DFT results

Formula & Symmetry & Theory & Remark & Result \\
\hline
Cd3Zn2Se2Te3 & Imm2 & HLE16 & - & mean electronic relative permittivity 5.891; long-wavelength refractive index (mean over directions) 2.427 \\
AlCdSbSe & R3m, no. 160 & PBEsol & - & volume 28.5 Å³/atom \\
NbPdTa & P4/nmm, no. 129 & r2SCAN & - & computed band gap 0.00 eV \\
AlAu3Ga2Se6 & C2/m, no. 12 & WC & doubtful: it includes the strain energy of another functional's geometry & energy of mixing from AuAlSe2 and AuGaSe2 in the R-3m structure 0.786 meV/atom \\